Hg3NI3 [Pm] | LDA | V/N 28.9 Å³ per atom
GeHgS2 [P-3m1] | r²SCAN | V/N 22.9 Å³ per atom
SrSc2O4 [Ama2], biaxially strained by +1% in the (010) plane | PBEsol | V/N 16.9 Å³ per atom
PtPd3Mn4 [I4/mmm], uniaxially strained by -3.6% along [100] | LDA | net magnetic moment μ 0.00 μB/atom